Compound & Symmetry & System & Functional & Remark & Result \\
\hline
diamond cubic elemental silicon & Fd-3m & arsenic interstitial (As$_{\mathrm{i}}$), charge 0, spin 1/2, about Cs symmetry, nucleus: Si with 1 As at 2.27 Å and 3 Si at 2.28 to 2.37 Å, 2.27 Å from the atom with the most spin & DD-PBE0 on HSE06 geometries & the isotropic part lacks core polarization & isotropic ²⁹Si hyperfine parameter A$_{iso}$ 2.18 MHz; ²⁹Si anisotropic hyperfine parameter b (with A∥ = a + 2b) -9.96 MHz \\
missing O atom with F added, near the boundary of amorphous HfO$_{2}$ on amorphous In$_{3}$GaZn$_{2}$O$_{8}$ & - & 2.9 Å into the amorphous In3GaZn2O8 from interface 1 & HISS & one site in one model; not checked against measurements & energy required to remove the F atom to a free neutral atom at fixed defect charge +1 5.60 eV; energy gain on capture of a free F atom (positive if bound), Fermi level at the a-In$_{3}$GaZn$_{2}$O$_{8}$ conduction band minimum 5.34 eV \\
O vacancy near the interface of SiO$_{2}$ on the ±c polar faces of 4H-SiC & - & 0.7 Å into the amorphous SiO2 from interface 2, the C face, (000-1), of 4H-SiC against SiO2, at a site bonded to 1 C + 1 Si & HSE06 hybrid DFT & one site in one model; this method missed its lab check & isotropic 29Si hyperfine splitting constant of the atom bearing the most spin density, in the -1 charge state -1210.4 MHz \\
interstitial O$_{2}$ in low-density a-InGaZnO$_{4}$ (5.53 g/cm³) & - & at a site beside a void where it rests at charge 0 as a triplet O2 molecule, with O bonded to no metal, and O bonded to no metal & HISS & a learned potential made the glass; not checked against measurements, and a related check on crystals missed; one site in one model & (0/-2) transition level below the conduction band 0.91 eV \\